First-principles data

Compound  Space group  Theory  Result
Na6Sn2S7  C2/c  r2SCAN meta-GGA  elastic constant (C11) 30.4 GPa; elastic constant (C12) 17.4 GPa; elastic constant (C13) 20.9 GPa; elastic constant (C22) 51.1 GPa; elastic constant (C23) 16.9 GPa; elastic constant (C33) 36.1 GPa
Y6AsP2Se3  C2/m  r2SCAN meta-GGA  elastic constant (C44) 84.3 GPa; elastic constant (C55) 48.1 GPa; elastic constant (C66) 43.2 GPa; elastic constant (C15) 19.7 GPa; elastic constant (C25) -9.6 GPa; elastic constant (C35) -6.7 GPa
monoclinic La3NiGa  C2/m, monoclinic  r2SCAN meta-GGA  elastic constant (C46) 1.4 GPa
rhombohedral Zr3TaRu4  R-3m, rhombohedral  r2SCAN meta-GGA  elastic constant (C11) 315 GPa; elastic constant (C12) 151 GPa; elastic constant (C13) 161 GPa; elastic constant (C33) 304 GPa; elastic constant (C44) 92.1 GPa; elastic constant (C14) 15.1 GPa